{"compound": "orthorhombic Zn2CdI6", "space_group": "Fdd2", "system": "(1 3 1) face", "method": "r²SCAN+rVV10", "remark": "perhaps lowered by a distortion", "surface energy per unit area [J m⁻²]": 0.22}
{"compound": "hexagonal Be2W", "space_group": "P6_3/mmc", "system": "(0001) face", "method": "DFT (r2SCAN)", "surface energy per unit area [J m⁻²]": 3.22}
{"compound": "TlNi4O8", "space_group": "I4/m", "system": "(100) surface", "method": "DFT (r2SCAN)", "surface energy per unit area [J m⁻²]": 0.62}
{"compound": "orthorhombic Ta2Zr6Hf2O21", "space_group": "Ima2", "system": "(5 0 1) face", "method": "DFT (r2SCAN)", "surface energy per unit area [J m⁻²]": 1.74}
{"compound": "trigonal Hf6ON2", "space_group": "P-31m", "system": "(10-10) face", "method": "DFT (r2SCAN)", "surface energy per unit area [J m⁻²]": 2.05}
{"compound": "VMn2Co3Ge2P", "space_group": "Amm2", "system": "(131) surface", "method": "DFT (r2SCAN)", "surface energy per unit area [J m⁻²]": 1.45}
{"compound": "orthorhombic InK5Se4", "space_group": "Pbca", "system": "(1 0 0) face", "method": "r²SCAN+rVV10", "surface energy per unit area [J m⁻²]": 0.32}
{"compound": "tetragonal AlBeMgAgTe4", "space_group": "I-4", "system": "(1 0 1) face", "method": "DFT (r2SCAN)", "surface energy per unit area [J m⁻²]": 0.41}